Q: What does r2SCAN+rVV10 give for C13H12Cl2N4OS (P-1)?
A: The electron effective mass m* is 8.70 m₀.

Task: estimate the r2SCAN+U result for CrVO3 (C2).
Answer: electron effective mass m* 18.00 m₀